CoPTi (space group Pnma), (001)-oriented surface, 13.5 Å film by DFT-r2SCAN → D(E) averaged from about 0.2 eV below to about 0.2 eV above E_F 0.637 states/eV per atom
Cu2HfSi2 (space group I4/mmm), (100)-oriented surface, 5.5 Å film by HLE17 → vacuum work function 5.1 eV
AgCuGe2La (space group I-4m2), (100)-oriented surface, 4.3 Å film by DFT-PBEsol → surface formation energy 1.3 J m⁻²
CdMgSe2 (space group Cm), (010)-oriented surface, 4.3 Å film by DFT (LDA) (remark: doubtful: it includes the strain energy of another functional's geometry) → surface formation energy 0.5 J m⁻²
MnIr2Ni6 (space group P-1), (001) surface, 10.8 Å film by DFT-PBEsol (remark: not the ground state) → total magnetic moment per atom 0.5 μ_B/atom
Al3As3In2P2 (space group Cm), neutral V_P center (next to 2 Al and 2 In), 30-atom cell by DFT-PBEsol (remark: doubtful) → calculated maximum gap around the Fermi energy 0.627 eV
Al4As4CdS (space group R3m) by DFT-r2SCAN → unit-cell edge length a 4.029 Å, c-axis lattice parameter 49.65 Å
NbS3TeW (space group Pm), neutral Te_W center, 36-atom cell by rev-vdW-DF2 → D(E) averaged from about 0.4 eV below to about 0.4 eV above E_F 0.435 states/eV per atom
Al5P2Sb3 (space group Imm2), neutral P_Sb center (site 1 of 2), 30-atom cell by DFT-HSE06 → calculated maximum gap around the Fermi energy 1.151 eV, calculated E_LUMO − E_HOMO 1.151 eV
CaO3Sr2 (space group P-3m1) by DFT-HSE06 → volume per atom 16 Å^3/atom
Al5As2P3 (space group C2), neutral V_As center, 30-atom cell by mTASK → M_tot per cell 0.994 μ_B, largest atomic spin magnetic moment 0.070 μ_B
Ta3W, (110)-oriented film, about 9 Å thick, with Mo for the outermost W by HISS → D(E) averaged from about 0.2 eV below to about 0.2 eV above E_F 0.754 states/eV per atom